DFT results

Calculations on 2H-MoSe₂ with HSE06+SOC yield an intrinsic electrical conductivity divided by the relaxation time at 900 K of 0.0016 ×10¹⁸ per Ω m s. Calculations on alpha-ZrNI (space group Pmmn, orthorhombic) with r2SCAN+SOC yield an undoped conductivity σ along lattice vector a divided by scattering time τ at 900 K of 0.0011 ×10¹⁸ per Ω m s, a σbb/τ at zero doping and T = 900 K of 0.00068 ×10¹⁸ per Ω m s and an intrinsic σ/τ along c at 900 K of 8.3e-05 ×10¹⁸ per Ω m s.